Calculated properties

NO* → N* + O* on W(110) | r²SCAN+rVV10//rev-vdW-DF2 (remark: not checked against measurements) | reaction energy E_rxn, non-interacting separate adsorbates -3.69 eV
reaction ScCp2* → Sc(Cp)* + (Cp)* on Al/Sc-terminated Al3Sc(111) | harmonic transition-state theory on optB88-vdW//rev-vdW-DF2 (remark: the same calculation in rev-vdW-DF2 missed its lab check on barriers) | log10 kf(200 °C) in s⁻¹ 6.8 | log10 kf(300 °C) in s⁻¹ 7.9 | log10 kf(400 °C) in s⁻¹ 8.7 | 300 °C reverse rate constant per site at unit coverages, log10(k/s⁻¹) 6.9
bare ruthenium(0001), reaction Ru(C6H6)(chd) → C12H13Ru* + H* (by C-H scission; Ru(C6H6)(chd) = (benzene)(1,3-cyclohexadiene)ruthenium) at a full inhibitor layer of acetic acid (bound by AcOH → C2H3O2* + ½ H2; 7.6 per nm²), in-plane cell area 1.57 nm², pressure of the gas 10 Pa | transition-state theory on r²SCAN+rVV10 (remark: not checked against measurements; from a constrained structure, not a true saddle; the inhibitors move aside, over an unknown barrier; with estimated vibrations) | log10 of the frequency factor for reaction of the adsorbed molecule in s⁻¹ at 250 °C 12.9 | log10(k/s⁻¹) from the adsorbed state at 250 °C -50.6
H₃PO₄-assisted hydrolysis of the Si–N bond in the silicon nitride cluster model Si(NH₂)(OH)₂-N(SiH₃)₂ in aqueous solution, extra explicit waters: 3, etchant: 1 M, mechanism: associative | r²SCAN-D4/SMD//B3LYP-D4 (remark: this method missed its lab check; the change with temperature is unreliable; ωB97M-V's Si-N barriers are far below those from measured etch rates) | base-10 logarithm of the per-bond Eyring rate in s⁻¹ at 80 °C and an etchant concentration of 1 mol L⁻¹ 7.9 | base-10 logarithm of the per-bond Eyring rate in s⁻¹ at 160 °C and an etchant concentration of 1 mol L⁻¹ 7.6
single Ru adatom on one layer of pseudomorphic Pd on Mo(110) | r²SCAN+rVV10 (remark: this method missed its lab check on metal adatoms; the added element's arrangement is assumed) | adsorption energy relative to the free atom (negative = bound) -3.585 eV
hydroxylated wurtzite ZnO(0001), with 5.6 bridging OH per nm², after replacing 0.9 OH per nm² by F, 1.08 nm² cell | r²SCAN+rVV10 (remark: the polar slab has an unscreened field) | shift of the vacuum level from the unmodified surface, relative to the potential deep in the slab 0.45 eV
gas-phase reaction between MoO₂F₂ and atomic H yielding MoO₂F and HF by abstraction | transition-state theory with Eckart tunneling on ωB97M-V//ωB97X-D3(BJ) (remark: not checked against measurements) | log₁₀ of the second-order rate constant (cm³ molecule⁻¹ s⁻¹) in the infinite-pressure limit at 100 °C -18.9 | log₁₀ of the second-order rate constant (cm³ molecule⁻¹ s⁻¹) in the infinite-pressure limit at 200 °C -17.1 | log₁₀ of the second-order rate constant (cm³ molecule⁻¹ s⁻¹) in the infinite-pressure limit at 300 °C -16.0 | log₁₀ of the second-order rate constant (cm³ molecule⁻¹ s⁻¹) in the infinite-pressure limit at 400 °C -15.2
hydrogen-free a-SiOC containing 9 at.% carbon (Si₄₂C₁₀O₆₄ cell), reaction Si-O + HF → Si-F + H-O of one molecule with one Si-O bond, at one Si–O–Si linkage of 125°, 1.7 Å breaking bond selected for a low-energy saddle point, target Si bonded to 3 O and 1 C, leaving O to 2 Si | PBE0-D3(BJ) on r²SCAN+rVV10 geometries (remark: the same calculation in r2SCAN+rVV10 missed its lab check on reaction energies; the glass is a bond-switching model) | energy of reaction from the separated gas molecule and glass, negative when energetically favored -1.85 eV